compound & case & method & remark & height gained by the fluorine atom after 7.24 fs [angstrom] & height gained by the fluorine atom after 15.45 fs [angstrom] & height gained by the fluorine atom after 23.52 fs [angstrom] & height gained by the fluorine atom after 35.17 fs [angstrom] \\
\hline
(110) surface of molybdenum, initially bare, with 7.2 fluorine atoms added per square nanometer & recoil ejection of F from the surface, outermost surface F, 3-fold coordinated to Mo, one run after a 5.733 eV kick straight out along the normal, lateral cell area 0.84 nm², 0 K & r²SCAN molecular dynamics & may be off, as the trajectory didn't conserve energy well; the fragment may still share charge with the slab where its flight was stopped & 0.54 & 1.07 & 1.51 & 2.04 \\